Cd3F6S2Si in P-3m1, No. 164, lattice fixed to that of Hg3SiS2F6 by HSE06+D3 => calculated band gap Eg 4.3 eV
silver selenide in Cmcm, No. 63 by LDA => calculated band gap Eg 0.3 eV [experimental value: Ag2Se (P212121): band gap = 0.07 eV (approximate)]
rhombohedral barium bismuthate by r2SCAN (remark: doubtful: the cell's symmetry or starting geometry may have kept it from a lower structure) => calculated band gap Eg 0.3 eV
CaGe2O8Pb3 in C2, No. 5, ε = +1% along [010], all other strain components zero by HSE06 => calculated band gap Eg 4.0 eV